compound; case; method; remark; binding energy (positive if bound) relative to 4 separate atoms of interstitial H 5.5 Å into the Si (Fermi level at the VBM of Si) [eV]; binding energy (positive if bound) relative to 4 separate atoms of interstitial H 5.5 Å into the Si (Fermi level at mid-gap of Si) [eV]; binding energy (positive if bound) relative to 4 separate atoms of interstitial H 5.5 Å into the Si (Fermi level at the CBM of Si) [eV]
V_Si + 4 H near the Si4O5N2/Si(001) interface; 1.0 Å on the silicon side of interface no. 1; HSE06; "one site in one model; not checked against measurements"; 5.08; 7.73; 7.64